Calculated properties

According to TASK, an O-Hf2 dangling bond near the amorphous-HfO2/monolayer-WS2 heterointerface (1.2 Å deep in a-HfO2, measured from interface 2) (remark: one site in one model; one charge is only metastable; the same calculation in HSE06 missed its lab check) has an Et − EV (0/-1, ML WS2) of -0.34 eV.